Simulation summary

When hydroxylated α-Al2O3(0001) (15.3 nm⁻² bridging OH) with 4.4 nm⁻² adsorbed HF (1.37 nm² slab cell) is calculated with r2SCAN+rVV10 (remark: a rebuilt layer, which a real surface needn't reach), the VBM of the upper half of the slab vs. vacuum is -6.99 eV and the LUMO level of the upper half of the slab relative to vacuum is -1.00 eV.

When the gas-phase reaction Pt(CH3)2(CO)2 → Pt(CO)2 + C2H6 is calculated with r2SCAN+rVV10//PBE0-D3(BJ) (remark: the same calculation in ωB97M-V missed its lab check on main-group barriers), the ΔH‡ at 298 K for one step is 184.1 kJ/mol.

When the reaction H2S(g) → S(surface) + H2(g) on initially bare Ni(100), after adsorbing 8.3 S per nm² (0.96 nm² cell) is calculated with r2SCAN+rVV10 (remark: this method missed its lab check), the average reaction energy from zero to this coverage is -2.48 eV.

We ran binary-encounter-Bethe (BEB) theory on Hartree-Fock orbitals with an ωB97M-V threshold on gaseous Ti(vinyl)(OMe)3 (name: trimethoxo(vinyl)titanium) (remark: not checked against measurements; Hartree-Fock's electronic state may differ from DFT's) and found that its total electron impact ionisation cross-section at 10 eV is 0.130 Å², its total electron impact ionisation cross-section at 12 eV is 0.597 Å², its total electron impact ionisation cross-section at 15 eV is 2.33 Å², its total electron impact ionisation cross-section at 20 eV is 6.22 Å², its total electron impact ionisation cross-section at 30 eV is 12.8 Å² and its total electron impact ionisation cross-section at 50 eV is 18.7 Å².

When a free-standing 3.04 nm thick (110) film of NiAl (space group Pm-3m) (15 atomic layers, with 8.6 N atoms/nm² adsorbed in an ordered layer on the top face, 300 K, current along [001]) is calculated with PBEsol on rescaled r2SCAN geometries (remark: not checked against measurements), the conductance per unit width in the ballistic limit is 31.3 G₀/nm, the ballistic conductance per unit area is 0.798 ×10¹⁵ S/m², the per-area ballistic conductance ratio (G/A)/(G/A)_bulk is 0.802, the bulk-normalized conductivity (CRTA, same τ as bulk) is 0.626 and the ballistic conductance ratio G/G_clean (same crystallographic direction) is 0.834.

When Al0.75Sc0.25N (wurtzite), La content 4.17% of cation sites (σ = 0, single SQS configuration, Al34Sc12La2N48) is calculated with DFT (PBEsol) (remark: the same calculation in r2SCAN+rVV10 missed its lab check), the electromechanical coupling coefficient k_t² is 14.7 %.

We ran harmonic transition-state theory on optB88-vdW//rev-vdW-DF2 on the elementary step MoI4(ads) + Si(ads) → MoI3(ads) + SiI(ads) on tetragonal MoSi2(112) with Si termination (remark: the same calculation in rev-vdW-DF2 missed its lab check on barriers; the surface itself rearranges; a lower path, on which other bonds change too, may exist) and found that its log10 of the reverse rate constant in s⁻¹ at 300 °C, per site at unit coverages is -5.9.

When oxygen vacancy with incorporated hydrogen near the interface between amorphous Al2O3 and the amorphous In3GaZn2O8 beneath it (at a depth of 0.4 Å in amorphous Al2O3 from interface 1) is calculated with HSE06 hybrid DFT (remark: one site in one model; shallow levels aren't counted; the passivant doesn't stay bonded at the defect; includes a wider rearrangement of the stack; its depth differs with its charge), the equilibrium charge state over the entire bandgap of amorphous In3GaZn2O8 is 3 e.

We ran transition-state theory on HSE06-D3(BJ)//r2SCAN+rVV10 on bis(cyclopentadienyl)dimethylhafnium adsorbed on a-HfO2 (6.7 OH/nm²) (in-plane cell area 1.19 nm²) (remark: not checked against measurements; one patch of a glass that a learned potential made) and found that its molecular desorption activation energy from the local Arrhenius slope at 250 °C is 1.39 eV, its decadic logarithm of the molecular desorption rate constant in s⁻¹ at 150 °C is 1.2, its decadic logarithm of the molecular desorption rate constant in s⁻¹ at 250 °C is 4.4, its decadic logarithm of the molecular desorption rate constant in s⁻¹ at 350 °C is 6.5 and its decadic logarithm of the molecular desorption rate constant in s⁻¹ at 450 °C is 8.0.

When cyclo-CCH(O)CH2CH2CCHCH2CH_ads at the Rh(111) surface is calculated with rev-vdW-DF2, the closest O(ads)–Rh(surf) contact is 1.96 Å, the closest C(ads)–Rh(surf) contact is 2.05 Å, the internal O-C bond length of the adsorbate is 1.41 Å and the longest C–C bond in the adsorbed species is 1.55 Å.

When the reaction MoOF4 → MoOF3* + F* on clean (0001) facet of Ru (in-plane cell area 1.01 nm²) is calculated with r2SCAN+rVV10, the QTAIM charge of the reacting Ru atom at the transition state is 0.28 e, the QTAIM charge of the reacting Mo atom at the transition state is 2.19 e and the QTAIM charge of the reacting F atom at the transition state is -0.67 e.

When the reaction SiCl4(g) → SiCl3* + Cl* (dissociative adsorption; SiCl3 goes to the Ge atom and Cl to the Si atom) at neighbouring atoms of two dimers in one row (bare Si and bare Ge) on Si(001)-(2×1) with all other surface sites capped by H (in-plane supercell area 2.36 nm²) is calculated with r2SCAN+rVV10, the transition-state interatomic distance of the Si–Ge bond made in the reaction is 2.86 Å, the transition-state interatomic distance of the Cl–Si bond made in the reaction is 3.65 Å, the transition-state interatomic distance of the Si–Cl bond broken in the reaction is 2.07 Å and the lower limit of the transition-state imaginary frequency is 68 cm^-1.

We ran DD-r2SCAN on the V_Ga defect in beta-gallia (4-fold O-coordinated Ga site, mean distance 1.84 Å, total magnetic moment 1 μB for q = -2 and 0 μB for q = -3, metastable configuration for q = -3) (remark: one charge is never the lowest (negative U); an unsure charge correction; the host also self-traps holes; from an extrapolated curve; such barriers missed their lab check, and real ones can be far lower) and found that its height of the crossing point above the initial-state minimum in the configuration coordinate diagram, hole capture at q = -3 is 0.82 eV.

We ran HSE06 on r2SCAN geometries on a Zn atom (bonded to 4 O; 3.78 Å from the defect) at an O vacancy holding two H (charge 0; as two H on metals; the missing O was bonded to 2 In and 2 Zn; nearest metals Zn at 1.9 Å, In at 2.1 Å, In at 2.2 Å, Zn at 3.0 Å and Zn at 3.3 Å) in non-crystalline In-Zn oxide of metal composition In:Zn = 1:2 (remark: such values missed their lab check; a learned potential made the glass) and found that its C_Q(⁶⁷Zn) is 19.3 MHz.

When the electron-induced loss of a singly charged bromine cation from gas-phase AlBrI2 leaving neutral AlI2 and 2 free electrons is calculated with B2GP-PLYP-D3(BJ)//ωB97X-D3(BJ) (remark: not checked against measurements), the thermodynamic threshold energy at 0 K is 15.74 eV.

When C diffusion along the Σ3 (111)[1-10] symmetric tilt grain boundary in bcc Nb is calculated with r2SCAN meta-GGA (remark: this method missed its lab check; a lower structure of the clean boundary exists), the C_i migration barrier, [1-10] direction is 1.34 eV and the C_i migration barrier, [11-2] direction is 1.39 eV.